Computed values

We ran HISS on V_O–Be_Ga in beta-gallium sesquioxide (on the Ga site with 4 O neighbours at a mean 1.84 Å and the O site with 3 Ga neighbours at a mean 1.91 Å, net spin 1 μB at charge 0 and 0 μB at charge -1, in a metastable form at charge -1) (remark: one charge is never the lowest (negative U); the host also self-traps holes; from an extrapolated curve; such barriers missed their lab check, and real ones can be far lower) and found that its Marcus capture barrier (hole capture at charge -1) is 0.90 eV.

We ran HSE06 on V_O–C_Al in alpha-aluminum(III) oxide (net spin 1 μB at charge 0 and 2 μB at charge -1) (remark: it has rearranged away from the named sites; one charge is never the lowest (negative U); the same atoms are lower as another defect; other motions may carry the capture; the carrier changes its orbital on the way; one vibration describes it poorly; such barriers missed their lab check, and real ones can be far lower) and found that its Marcus capture barrier (hole capture at charge -1) is 0.21 eV.

We ran HISS on V_N–O_N in beta-trisilicon tetranitride (on the N site with 3 Si neighbours at a mean 1.73 Å and the N site with 3 Si neighbours at a mean 1.74 Å, net spin 1 μB at charge -1 and 0 μB at charge -2) (remark: such barriers missed their lab check, and real ones can be far lower) and found that its Marcus capture barrier (electron capture at charge -1) is 0.17 eV.

When V_Ga–Ge_Ga in hexagonal gallium mononitride (net spin 2 μB at charge 0 and 1 μB at charge -1) is calculated with HSE06 (remark: other motions may carry the capture; the carrier moves to other atoms on the way, and a lower barrier may exist; such barriers missed their lab check, and real ones can be far lower), the Marcus capture barrier (hole capture at charge -1) is 0.37 eV.

When N on O's site in bixbyite In2O3 (Ia-3) (net spin 0 μB at charge +1 and 1 μB at charge 0) is calculated with HISS (remark: one charge is never the lowest (negative U); a lower electronic state was found; one vibration describes it poorly; the host also self-traps holes; from an extrapolated curve; such barriers missed their lab check, and real ones can be far lower), the Marcus capture barrier (hole capture at charge 0) is 0.18 eV.

When V_C–P_Si in 4H-carborundum (on the hexagonal site of Si and the quasi-cubic site of C, net spin 0 μB at charge +3 and 1 μB at charge +2, in a metastable form at charge +2) is calculated with HSE06 (remark: the pair isn't bound at some charges; such barriers missed their lab check, and real ones can be far lower), the Marcus capture barrier (electron capture at charge +3) is 1.85 eV, the classical capture barrier from the configuration-coordinate curves (hole capture at charge +2) is 0.01 eV and the Marcus capture barrier (hole capture at charge +2) is 0.01 eV.

We ran HISS on Bᵢ in alpha-quartz silicon(IV) oxide (P3₂21) (net spin 0 μB at charge +3 and 1 μB at charge +2) (remark: one charge is never the lowest (negative U); an unsure charge correction; the carrier changes its orbital on the way; one vibration describes it poorly; from an extrapolated curve; such barriers missed their lab check, and real ones can be far lower) and found that its Marcus capture barrier (electron capture at charge +3) is 0.06 eV and its Marcus capture barrier (hole capture at charge +2) is 0.02 eV.

We ran HISS on interstitial N in HfZrO4 (Pc) (net spin 0 μB at charge +1 and 1 μB at charge 0) (remark: a lower electronic state was found; one vibration describes it poorly; the carrier changes its orbital on the way; such barriers missed their lab check, and real ones can be far lower) and found that its Marcus capture barrier (electron capture at charge +1) is 0.06 eV.

We ran HISS on Fe on Al's site in rhombohedral LaAlO3 (R-3c) (net spin 5 μB at charge 0 and 4 μB at charge -1) (remark: such barriers missed their lab check, and real ones can be far lower) and found that its Marcus capture barrier (electron capture at charge 0) is 0.26 eV, its classical capture barrier from the configuration-coordinate curves (hole capture at charge -1) is 1.97 eV and its Marcus capture barrier (hole capture at charge -1) is 1.94 eV.

When N_O–Li_Zn in monoclinic InGaZnO₄ (indium gallium zinc oxide) (P2/m) (with its cations ordered, on the O site with 2 Ga + 2 Zn neighbours at a mean 2.03 Å, net spin 1 μB at charge +1 and 0 μB at charge 0) is calculated with r2SCAN (remark: one charge is never the lowest (negative U); the spin is unsure; from an extrapolated curve; such barriers missed their lab check, and real ones can be far lower), the Marcus capture barrier (electron capture at charge +1) is 0.00 eV, the classical capture barrier from the configuration-coordinate curves (hole capture at charge 0) is 0.04 eV and the Marcus capture barrier (hole capture at charge 0) is 0.06 eV.

We ran HISS on Sb_Zr in monoclinic zirconium(IV) oxide (P2₁/c) (net spin 0 μB at charge +1 and 1 μB at charge 0) (remark: one charge is never the lowest (negative U); the carrier changes its orbital on the way; such barriers missed their lab check, and real ones can be far lower) and found that its Marcus capture barrier (electron capture at charge +1) is 0.00 eV.

We ran DD-r2SCAN on Ga_Si–Ga_Si in c-elemental silicon (net spin 0 μB at charge 0 and 1 μB at charge -1) (remark: such barriers missed their lab check, and real ones can be far lower) and found that its Marcus capture barrier (electron capture at charge 0) is 0.19 eV and its Marcus capture barrier (hole capture at charge -1) is 0.04 eV.